crystal; symmetry; theory; average volume per atom [A^3/atom]
MnAu3Ga; P21/m; hybrid DFT (HSE06); 17